Crystal; Space group; System; Functional; Remark; Result
a-InGaZnO (In:Ga:Zn = 1:3:6); -; defects: none; LAK on r²SCAN geometries; "such values missed their lab check; a learned potential made the glass"; "highest average absolute ⁶⁷Zn quadrupole coupling constant C_Q of 8 quenched models 25.0 MHz; 1σ scatter of the mean quadrupole coupling constant magnitude C_Q of ⁶⁷Zn over 8 quenched samples 1.4 MHz; gallium-71 mean absolute C_Q (average of 8 quenched samples) 16.2 MHz; mean size of the quadrupole coupling C_Q of ⁷¹Ga, lowest of 8 quenched samples 14.1 MHz; mean size of the quadrupole coupling C_Q of ⁷¹Ga, highest of 8 quenched samples 19.0 MHz; 1σ dispersion of the mean absolute C_Q(⁷¹Ga) over 8 quenched samples 2.0 MHz"
cubic yttrium(III) oxide; Ia3̄; interstitial Pt (Ptᵢ) diffusion, path: the lowest for long-range travel, charge 0; r2SCAN meta-GGA; not checked against measurements; "E_m 1.49 eV; migration volume (positive if pressure raises the barrier) -8.2 Å3; minimum ∂E_m/∂ε_biax over orientations, (001) plane, tensile strain positive 6 meV/%; strain derivative of the migration barrier for biaxial strain in the (001) plane (tensile positive), maximum over orientations 142 meV/%; smallest signed change in migration barrier per unit tensile strain over all orientations, uniaxial stress along [110] -78 meV/%; highest change in migration barrier per unit tensile strain over all orientations, uniaxial stress along [110] 142 meV/%"
cleavage of hydrogen from surface-bound CH₂CHCH, with CHCHCH and H both staying adsorbed, on Mo₅Si₃(110) terminated by silicon; -; -; harmonic transition-state theory on optB88-vdW//rev-vdW-DF2; the same calculation in rev-vdW-DF2 missed its lab check on barriers; "log10(k_f/s⁻¹) at 200 °C 4.9; log10(k_f/s⁻¹) at 300 °C 6.4; log10(k_f/s⁻¹) at 400 °C 7.4; log10(k_rev/s⁻¹) at 300 °C, per site at unit coverages 4.5"
TS2 for Si–N cleavage in Si(CH₃)(NH₂)₂-NHSiH₃ (SiCN cluster model) by H₃PO₄ + H₃O⁺ in water; -; "3 further explicit waters, etchant at 1 mol/L, its parts already together, associative path; at this point: H transfer"; B3LYP-D4/C-PCM; -; "Si–N distance to the leaving group 1.795 Å; magnitude of the imaginary wavenumber 972 cm-1"
reaction Ni(dmap)* → Ni(CH3N(CH3)CH2C(CH3)O)* + H* on Al-terminated Ni2Al3(10-11); -; dmap: 1-dimethylamino-2-propoxide; rev-vdW-DF2; this method puts whole depositions too far uphill; ΔE_rxn (species adsorbed separately) 0.43 eV
ordered Ga₀.₅Al₀.₅Sb; P4̄m2; Ir substituting for Ga (IrGa), ordered phase of the alloy; DD-RSH-CAM; "spin-orbit coupling matters here, and is left out; less sure for a partly filled d or f shell; a lower state may be missing"; "charge-state transition level (+/0) referenced to the VBM 0.31 eV; charge-state transition level (+/0) under the CBM 0.85 eV; charge-state transition level (0/−) referenced to the VBM 0.71 eV; charge-state transition level (0/−) under the CBM 0.45 eV"
decomposition of CH₂C(CH₂)NCHC* to CH₂C(CH₂)N* + CHC* on Si-terminated NiSi₂(111) with an overlayer of 15.6 Si atoms nm⁻²; -; slab cell with a surface area of 1.15 nm²; RPBE//rev-vdW-DF2; "the surface itself rearranges; the barrier may be too high, as the path starts above the reactants' lowest state"; barrier height from the adsorbed reactant to the transition state 1.34 eV
an O vacancy with added 2 H near the interface of amorphous HfO2 on monolayer WS2; -; 1.1 Å into the amorphous HfO2 from interface 1; HISS; "one site in one model; one charge is only metastable; the same calculation in HSE06 missed its lab check"; "thermodynamic charge transition level ε(+2/+1) relative to the valence band maximum of monolayer WS₂ 4.00 eV; thermodynamic charge transition level ε(+2/0) relative to the valence band maximum of monolayer WS₂ 2.65 eV"
bixbyite In2O3; Ia-3; N on O's site next to W on In's site, charge +2, C1 symmetry, local vibrational mode: the 3rd highest of 6, mostly of atoms other than the defect's N; RPBE at r²SCAN's lattice; "its lab check passed, but had no case like this; may lie within the host's longitudinal optical band"; harmonic frequency 642 cm-1
2H-MoTe2 (P63/mmc) with Br on 1% of the Te sites (2.6×10²⁰ cm⁻³); -; bulk layered crystal, periodic array of neutral dopants, at the undoped r2SCAN+rVV10 lattice, site symmetry m, no spin-orbit coupling; r²SCAN on r²SCAN+rVV10 geometries; "not checked against measurements; another form is close in energy, and other methods may prefer it"; "total magnetization per dopant atom 1 μ_B; local magnetic moment of Br 0.01 μ_B; spin moment on the atoms adjacent to Br 1.18 μ_B"
decomposition of adsorbed Zn(C₂H₅)₂ to adsorbed Zn(C₂H₅) and adsorbed C₂H₅ on the Pt(111) surface; -; -; harmonic transition-state theory on r²SCAN+rVV10//rev-vdW-DF2; "the same calculation in rev-vdW-DF2 missed its lab check on barriers; it probably has a faster way to split; the saddle is mainly another motion than the bond's breaking"; "log10(k_f/s⁻¹) at 200 °C 12.4; log10(k_f/s⁻¹) at 300 °C 12.4; log10(k_f/s⁻¹) at 400 °C 12.4; log10(k_rev/s⁻¹) at 300 °C, per site at unit coverages 0.2; log10 of the fraction of gas-phase collisions with the surface that lead to reaction at 300 °C 0.0"
initial complex formed between Zr(CH₃O)₂Cl₂ and CH₃OH in the gas phase before protolytic cleavage to Zr(CH₃O)₃Cl and HCl; -; 2S+1 = 1; PW6B95-D3(BJ)//ωB97X-D3(BJ); not checked against measurements; enthalpy change from the free reactants at 298 K -61.8 kJ mol⁻¹
HfSiO4; I41/amd; Fe on Hf's site, charge -2, spin 2, about D2d symmetry; HSE06 hybrid DFT; -; "spin population summed over all Fe atoms 3.77 electrons; spin population summed over all Hf atoms 0.01 electrons; spin population summed over all O atoms 0.21 electrons; spin population summed over all Si atoms 0.01 electrons"
Nd/Al co-doped SrTiO₃ perovskite (2 Nd replacing Sr and 2 Al replacing Ti per 8 f.u.); -; Cm (No. 8), single SQS cell at zero stress, a ≤ b ≤ c in the pseudocubic setting; PBEsol on r²SCAN+rVV10 geometries; not checked against measurements; "average titanium Born charge along a 6.95 e; average Born dynamical charge of Ti along b 6.50 e; mean titanium Born dynamical charge along c 6.50 e; average aluminum Born charge along a 3.00 e; average Born dynamical charge of Al along b 3.89 e; mean aluminum Born dynamical charge along c 3.89 e"
a (110) superlattice of perovskite SrZrO3 and BaZrO3; -; 1 and 1 cation planes in turn, stress-free, space group P42mc, pseudocubic axes a ≤ b; DFT-LDA; "the same calculation in r2SCAN+rVV10 missed its lab check; functionals disagree on whether it's polar; the cell is polar, so this may be a frozen ferroelectric's response"; "a-axis soft-mode frequency 137 cm-1; soft TO mode frequency for E ∥ b 137 cm-1; ω_soft (E ∥ c) 30 cm-1; soft-mode dielectric strength normalised to the sum over all polar phonons (E ∥ a) 0.21; b-axis soft-mode contribution normalized to the b-axis ionic dielectric constant 0.21; proportion of the ionic dielectric response along c arising from the soft phonon 0.74"
fully H-terminated diamond(111) (1 ML, one H per top-layer C); -; etch step (*C)3CH + NF2(g) → (*C)3C• + NHF2(g) (NF2• taking H), A_cell = 0.88 nm²; HSE06-D3(BJ)//r²SCAN+rVV10 with a ωB97M-V cluster correction; "r2SCAN+rVV10 missed its lab check on barriers; a state is metallic, and so sensitive to the k-mesh; its electronic state is in doubt; semilocal DFT tends to lower or remove radicals' barriers"; "activation barrier relative to the adsorbed reactants 1.15 eV; maximum energy increase from any state to any later state along the reaction path, counting desorption 1.26 eV"
amorphous In-Ga-Zn oxide (In:Ga:Zn = 1:2:1); -; Ga atom (bonded to 4 O at 1.81 to 1.85 Å), defect-free, quenched sample 7; r2SCAN meta-GGA; "such values missed their lab check; a learned potential made the glass"; "⁷¹Ga QCC (C_Q) -18.2 MHz; quadrupolar asymmetry 0.71"
ruthenium aluminide (RuAl); Pm3̄m; Ru vacancy hopping, self-diffusion, μ limits set by elemental reference phases or by vacancy formation energy reaching zero, no competing compounds included; r2SCAN meta-GGA; "this method missed its lab check; diffusion in real samples may be far faster"; "activation energy of diffusion with equilibrium vacancies, Ru-rich 3.86 eV; activation energy of diffusion with equilibrium vacancies, Al-rich 2.43 eV"
niobium disilicide (NbSi₂); P6₂22; C substituting for Si (CSi); DFT (PBEsol); not checked against measurements; ΔE_f relative to the most stable C site (Si-rich limit set by E_f = 0 for a native defect) 2.15 eV
Cl/Mo(100) at a coverage of 7.6 atoms/nm²; -; recoil ejection of MoCl2 from the surface, kick along the outward normal to the group MoCl2 as a whole with ligands that it shared with its neighbours, which has 9 Mo-Mo and 2 Cl-Mo bonds to the surface and whose Mo lies 2.03 Å below the highest atom, 0.79 nm² cell at 0 K; r2SCAN meta-GGA; this method missed its lab check on differences between elements' cohesive energies; ΔE for removal of neutral MoCl₂ to infinity (all atoms frozen) 8.88 eV
chlorine-passivated Si₀.₅Ge₀.₅(100)-2×1 surface with a single Cl bonded to every dimer atom; -; "etch step (*Si)SiCl3 + HCl(g) → *SiH + SiCl4(g) (HCl breaking the last Si-Si back bond; once the site has reacted with 2 HCl), Si site with initial bond lengths Si–Cl 2.04, 2.04, 2.04 Å and Si–Si 2.38 Å, 2.38 Å bond cleaved, 1.22 nm² cell"; HSE06-D3(BJ)//r²SCAN+rVV10 with a ωB97M-V cluster correction; "not checked against measurements; includes the strain of a crowded layer; may include the relief of strain in an etched pit; one random arrangement of the alloy"; "E_rxn (non-interacting products minus non-interacting reactants) -1.22 eV; reaction energy from separated reactants to adsorbed products -1.71 eV; desorption energy E_des of the volatile product 0.49 eV"
reaction HI* → H* + I* on Ir(111) precovered with 1.9 (MeCp) per nm²; -; slab cell with a surface area of 1.61 nm²; harmonic transition-state theory on r²SCAN+rVV10//rev-vdW-DF2; "the same calculation in rev-vdW-DF2 missed its lab check on clean surfaces' barriers; the saddle is mainly another motion than the bond's breaking"; "log10(k_f/s⁻¹) at 200 °C 10.4; log10(k_f/s⁻¹) at 300 °C 10.8; log10(k_f/s⁻¹) at 400 °C 11.1; log10(k_rev/s⁻¹) at 300 °C, per site at unit coverages -5.5"
gas-phase abstraction Rh(EtCp)(chd) + F → Rh(cyclo[CH2CHCHCHCHCH])(EtCp) + HF; -; chd: 1,3-cyclohexadiene; ωB97X-D3(BJ); -; "Hirshfeld charge of Rh in the first product 0.30 e; d(F–H) of the new bond in the second product 0.93 Å; Mayer bond order of the new F-H bond in the second product 0.97; Hirshfeld partial charge q(F) in the second product -0.22 e"
4H-silicon carbide; P6₃mc; B substituting for C complexed with Cl substituting for C (BC–ClC), 4H polytype, charge -2, on the C site with 4 Si at 1.88 to 1.90 Å and the C site with 4 Si at 1.89 Å, atom: Cl with 4 Si at 2.17 to 2.62 Å, part of the defect; r²SCAN ΔSCF; such values missed their lab check, which had only other elements; "Cl 2p core-level shift with respect to Cl_C in the +3 charge state -2.99 eV; initial-state contribution to the Cl 2p core-level shift relative to substitutional Cl on the C site in charge state +3 -3.06 eV; final-state screening term in ΔE_B(Cl 2p) relative to Cl_C(q = +3) 0.07 eV"
alpha-niobium dioxide; -; N interstitial (Nᵢ); r2SCAN meta-GGA; this charge state isn't settled; "nearest-neighbour distance d_NN of N (neighbour: Nb), charge +3 2.09 Å; nearest-neighbour distance d_NN of N (neighbour: Nb), charge +1 2.10 Å; nearest-neighbour distance d_NN of N (neighbour: Nb), charge -3 2.09 Å"
the reaction AlH(CH3)2* → AlH(CH3)* + CH3* on Al-terminated Al3Ti(110) precovered with 3.6 N(CH3)2 per nm²; -; 1.4 nm² cell; harmonic transition-state theory on rev-vdW-DF2; "this method missed its lab check on clean surfaces' barriers; the layer rearranges into a higher form than its reference, and a lower one may exist; the saddle has no imaginary mode on a rigid slab"; log10(k_rev/s⁻¹) at 300 °C, per site at unit coverages 7.5
diniobium nitride (Nb₂N); P3̄1m; O interstitial (Oᵢ), most favorable position, O surrounded by 6 Nb and 2 N atoms; r2SCAN meta-GGA; rough, from a coarse k-mesh; defect relaxation volume 2.9 Å3
6-layer MoS₂ multilayer stacked AbA BcB CaC AbA CaC AbA from the bottom up; -; stacking order: bottom → top, anions: uppercase; HSE06 on r²SCAN+rVV10 geometries; not checked against measurements; theoretical E_g 1.41 eV
V_O near the interface of SiO₂ on Si₀.₇₅Ge₀.₂₅(001), Si₀.₇₅Ge₀.₂₅ lattice-matched in plane to Si; -; 5.7 Å into the amorphous SiO2 from interface 1, total charge 0, reaction: Si-Si + HF → Si-F + H-Si; HSE06 + transition-state theory with a kT/h prefactor; "one path at one site in one model; an end point may not be fully relaxed; not checked against measurements"; "log10 k_r (s⁻¹, ZPE-corrected, T = 125 °C) -34.7; log10 k_r (s⁻¹, ZPE-corrected, T = 400 °C) -15.0"
a-InGaZnO (In:Ga:Zn = 5:1:6); -; "O atom (bonded to 2 In and 1 Zn; 2.97 Å from the defect) at an O vacancy (charge +2; the missing O was bonded to 2 In and 2 Zn; nearest metals Zn at 2.1 Å, In at 2.2 Å, In at 2.3 Å, Zn at 2.4 Å and Zn at 3.2 Å)"; HSE06 on r²SCAN geometries; "such values missed their lab check; a learned potential made the glass"; ¹⁷O C_Q 5.06 MHz
gaseous La(NMe2)3⁺; -; doublet, cation of: tris(dimethylamido)lanthanum; ωB97X-D3(BJ); -; zero point energy (ZPE) 6.596 eV
gallium(III) nitride (GaN); -; Ir substituting for Ga (IrGa), defect charge of +2; r2SCAN meta-GGA; such values missed their lab check, which had only other elements; "initial-state Ga 2p BE shift vs. the perfect crystal (avg. of 7 atoms, 3.2 Å from defect center) 0.92 eV; initial-state Ga 2p BE shift vs. the perfect crystal (avg. of 3 atoms, 3.3 Å from defect center) 0.90 eV"